Simulation summary

With r²SCAN+rVV10, we obtain for K4P2Zn (R-3m, #166) (for T = 300 K) a median mean free path Λ of thermal energy carriers of 16 nm, a median velocity of the phonons responsible for heat conduction of 2.2 km s⁻¹ and a median τ_ph (heat carriers) of 6.9 ps.

Calculations on SrNiPuO6 (C2/c) (at 600 K) with r²SCAN+U yield a median mean free path Λ of thermal energy carriers of 12 nm, a median velocity of the phonons responsible for heat conduction of 2.4 km s⁻¹ and a median τ_ph (heat carriers) of 4.8 ps.